orthorhombic Co2CdO4 in Pmmn
functional: r2SCAN meta-GGA
mean atomic volume: 11 Å³ per atom

rhombohedral BaB2ZrO6 in R-3, under biaxial strain of -2% in the (0001) plane
functional: optB88-vdW
remark: doubtful
m_e*: 1.73 mₑ

TiHf2S6, 2D sheet
functional: HSEsol
CBM depth below vacuum: 5.4 eV

Hf2TiSiO8 in I-4m2, +2.4% uniaxial strain along [110], other dimensions held
functional: HSE03
calculated VBM–CBM gap: 5.2 eV